## Ni₆(P₃O₁₀)(P₂O₇)₂ [P2₁/m]
r2SCAN+U results
E_form: -2.07 eV atom⁻¹

## LiCu₂BP₂O₈(OH)₂ [C2/c]
DFT (r2SCAN) results
E_form: -1.88 eV atom⁻¹

## Co7Ni [Fm-3m]
DFT (r2SCAN) results
E_form: 0.01 eV atom⁻¹

## K₂PaSe₃ [C2/m]
r2SCAN+rVV10 results
E_form: -1.66 eV atom⁻¹

## VPt₆In [P4/mmm]
DFT (r2SCAN) results
E_form: -0.51 eV atom⁻¹

## HfFeGe [I4/mmm]
DFT (r2SCAN) results
E_form: -0.55 eV atom⁻¹

## CsKPtF₆ [P3̄1c]
DFT (r2SCAN) results
E_form: -2.35 eV atom⁻¹

## V9Cr3B8 [P2/m]
DFT (r2SCAN) results
E_form: -0.73 eV atom⁻¹

## CsScGeTe₃ [P2₁/m]
r2SCAN+rVV10 results
E_form: -1.03 eV atom⁻¹

## Mg₆Co₂In [Immm]
DFT (r2SCAN) results
E_form: 0.05 eV atom⁻¹

## Pt₂RhIn [P4/mmm]
DFT (r2SCAN) results
E_form: -0.36 eV atom⁻¹

## La₄NiAg₃ [Pmm2]
DFT (r2SCAN) results
E_form: -0.24 eV atom⁻¹

## Sr₂BiInSe₅ [Cmc2₁]
r2SCAN+rVV10 results
E_form: -1.39 eV atom⁻¹

## VNiAs [Pnma]
DFT (r2SCAN) results
E_form: -0.50 eV atom⁻¹

## BaRuPF [P4/nmm]
DFT (r2SCAN) results
E_form: -2.23 eV atom⁻¹

## RbLi2BN2 [I4/mmm]
DFT (r2SCAN) results
E_form: -0.81 eV atom⁻¹